Within r²SCAN, monoclinic sodium antimony disulfide in C2/c is found to have a ⟨q_Bader⟩(Na) of 0.87 e, a ⟨q_Bader⟩(Sb) of 1.24 e and a ⟨q_Bader⟩(S) of -1.05 e.
Within r²SCAN, tetragonal V₇Fe in I4/mmm is found to have a ⟨q_Bader⟩(V) of 0.18 e and a ⟨q_Bader⟩(Fe) of -1.26 e.
Within r²SCAN+rVV10, orthorhombic BaTeS₃ in Pna2₁ is found to have a ⟨q_Bader⟩(Ba) of 1.54 e, a ⟨q_Bader⟩(Te) of 1.22 e and a ⟨q_Bader⟩(S) of -0.92 e.
tetragonal K₄CdV₅O₁₅Cl in P4 was studied in r²SCAN, where its ⟨q_Bader⟩(K) equals 0.89 e, its ⟨q_Bader⟩(Cd) equals 1.39 e, its ⟨q_Bader⟩(V) equals 2.26 e, its ⟨q_Bader⟩(O) equals -1.04 e and its ⟨q_Bader⟩(Cl) equals -0.72 e.
Within r²SCAN, tetragonal La₂RhIr₃Ga₄ in P4̄m2 is found to have a ⟨q_Bader⟩(La) of 1.66 e, a ⟨q_Bader⟩(Rh) of -0.73 e, a ⟨q_Bader⟩(Ir) of -1.39 e and a ⟨q_Bader⟩(Ga) of 0.39 e.
Within r²SCAN, monoclinic K₃Rh(C₂O₄)₂Cl₂·4H₂O in C2/m is found to have a ⟨q_Bader⟩(K) of 0.90 e, a ⟨q_Bader⟩(Rh) of 1.30 e, a ⟨q_Bader⟩(H) of 0.60 e, a ⟨q_Bader⟩(C) of 1.72 e, a ⟨q_Bader⟩(O) of -1.21 e and a ⟨q_Bader⟩(Cl) of -0.59 e.
monoclinic GeTeSe in P2₁/m was studied in r²SCAN+rVV10, where its ⟨q_Bader⟩(Ge) equals 0.63 e, its ⟨q_Bader⟩(Te) equals -0.05 e and its ⟨q_Bader⟩(Se) equals -0.58 e.
tetragonal MgCo₂IrC in P4/mmm was studied in r²SCAN, where its ⟨q_Bader⟩(Mg) equals 1.62 e, its ⟨q_Bader⟩(Co) equals 0.15 e, its ⟨q_Bader⟩(Ir) equals -0.79 e and its ⟨q_Bader⟩(C) equals -1.13 e.
orthorhombic CoGeTe in Pbca was studied in r²SCAN, where its ⟨q_Bader⟩(Co) equals -0.05 e, its ⟨q_Bader⟩(Ge) equals 0.22 e and its ⟨q_Bader⟩(Te) equals -0.17 e.
tetragonal SrCr₂PaO₈ in I4̄m2 was studied in r²SCAN+U, where its ⟨q_Bader⟩(Sr) equals 1.65 e, its ⟨q_Bader⟩(Cr) equals 2.07 e, its ⟨q_Bader⟩(Pa) equals 3.03 e and its ⟨q_Bader⟩(O) equals -1.10 e.
Pd5SbSe2 in I4/mmm was studied in r²SCAN+rVV10, where its ⟨q_Bader⟩(Pd) equals -0.07 e, its ⟨q_Bader⟩(Sb) equals 0.69 e and its ⟨q_Bader⟩(Se) equals -0.16 e.
GdY2SbO7 in Cmcm was studied in r²SCAN, where its ⟨q_Bader⟩(Gd) equals 2.20 e, its ⟨q_Bader⟩(Y) equals 2.25 e, its ⟨q_Bader⟩(Sb) equals 3.08 e and its ⟨q_Bader⟩(O) equals -1.40 e.